Computed values

compound  symmetry  system  functional  result
Zn2TeSe  R3m, #160  H interstitial  HSE06  (1+/1-) charge transition level above the VBM 0.96 eV; (1+/1-) charge transition level below the CBM 0.59 eV
Pt2AsTe  R3m, #160  -  r2SCAN+rVV10  dNN(Pt–As) 2.41 Å; dNN(Pt–Te) 2.60 Å